{"formula": "CaAl2O4", "sg": "P21/m", "case": "Be substituting for Al (site 2 of 2), 1 in 8", "xc": "PBEsol", "remark": "doubtful", "net spin moment of the cell [μB]": 0.303, "largest spin moment on one atom [μB]": 0.083}
{"formula": "Y₂Fe₂In", "sg": "#10", "xc": "r2SCAN+rVV10", "volume [Å³/atom]": 20.5}
{"formula": "SiS2", "sg": "P21/c", "case": "Zn substituting for Si, 1 in 12", "xc": "rVV10", "net spin moment of the cell [μB]": 2, "largest spin moment on one atom [μB]": 0.255}
{"formula": "CsCl-type IrAl", "case": "gallium atom occupying an iridium lattice site (Ga_{Ir}), substitution level 1/16", "xc": "HSE06", "substitution energy [eV]": 3.25}
{"formula": "BaCrO₄", "sg": "#141", "case": "(1 1 0) facet, 8.3 Å thick", "xc": "HSE06", "electron affinity [eV]": 3.83}
{"formula": "Zr₂WMo₃", "sg": "#166", "xc": "PET-OMat-S (machine-learned potential)", "volume [Å³/atom]": 18.5}
{"formula": "beta-BiNbO₄", "case": "zinc atom occupying a bismuth lattice site (Zn_{Bi}) (6-fold site), substitution level 1/4", "xc": "r2SCAN", "net spin moment of the cell [μB]": 1, "largest spin moment on one atom [μB]": 0.202}
{"formula": "Co₄AgAl₅", "sg": "#123", "xc": "PET-OMat-S (machine-learned potential)", "shear modulus (Hill average) [GPa]": 77.12, "Young's modulus (Hill average) [GPa]": 196.2, "elastic constant C11 [GPa]": 243.1, "elastic constant C12 [GPa]": 99.01, "elastic constant C13 [GPa]": 108.2, "elastic constant C33 [GPa]": 184.5}